Computed values

DFT-PBEsol predicts that a neutral V_B center in LuIr₃B₂ (P6/mmm) (36-site supercell, all Δμ = 0 relative to the elemental phases) has an E_form of 0.76 eV. PET-OMat-S (machine-learned potential) predicts that a neutral V_Au center (3-fold site) in Au₄InP₁₀ (R3m) (30-site supercell, all Δμ = 0 relative to the elemental phases) has an E_form of 1.25 eV. HSE06+D3(BJ) gives a neutral V_Se center (site 2 of 10) in Ta₂Nb₂MoSe₁₀ (R3m) (45-site supercell, all Δμ = 0 relative to the elemental phases) (remark: doubtful: it includes the strain energy of another functional's geometry) an E_form of 2.79 eV. DFT-r2SCAN gives a neutral Sc interstitial in Sc2Pt4AlSi3 (P-4m2) (40-atom cell, from the pure elements) an E_form of 2.47 eV.